Compound; Space group; System; Theory; Remark; Substitution energy [eV]
rhombohedral TiMo4; R-3m; Ta substituting for Ti (Ta_Ti), 1 of 7 replaced; rMS-RPBEl; doubtful: it includes the strain energy of another functional's geometry; 0.1